Simulation summary

Task: estimate the HSE result for CsNaZnS2 in I-4m2.
Answer: bulk modulus B$_0$ 26 GPa

Task: estimate the PET-OMAD-S (machine-learned potential) result for AlPSSe$_3$ in P1.
Answer: bulk modulus B$_0$ 24 GPa

Task: estimate the GGA-PBEsol result for yttrium platinum germanide (Y$_2$PtGe) in Amm2.
Answer: bulk modulus B$_0$ 99 GPa

Task: estimate the PET-OMat-S (machine-learned potential) result for LiIn$_2$SbS$_2$ in I$\bar{4}$m2.
Answer: bulk modulus B$_0$ 35 GPa

Task: estimate the MACE-MPA-0 (machine-learned potential) result for NbMnFe in Imma.
Answer: bulk modulus B$_0$ 173 GPa

Task: estimate the GGA-PBEsol result for MgCdZn2O4 in Amm2.
Answer: bulk modulus B$_0$ 114 GPa

Q: What does DFT-LDA give for InGaAl2P2Sb2 in Pm?
A: The bulk modulus B$_0$ is 66 GPa.

Task: estimate the BLYP result for TaMnIrAl in F-43m.
Answer: bulk modulus B$_0$ 214 GPa